Computed values

According to PBEsol on HSE06 geometries, an As substitutional on Al in alpha-aluminum oxide (charge +1, spin 1/2, about C3 symmetry, nucleus: Al with 6 O at 1.85 to 1.97 Å, 3.54 Å from the atom with the most spin, mean of 3 alike) (remark: this charge is never the stable one; the sign means little, as η is near 1) has an e²qQ/h of ²⁷Al of 1.90 MHz. At the r2SCAN on HSE06 geometries level, a Mg substitutional on Al in wurtzite aluminum nitride (charge 0, spin 1/2, about C3v symmetry, nucleus: Al with 4 N at 1.84 to 1.91 Å, 3.78 Å from the atom with the most spin, mean of 6 alike) (remark: the sign means little, as η is near 1) shows an e²qQ/h of ²⁷Al of -3.57 MHz.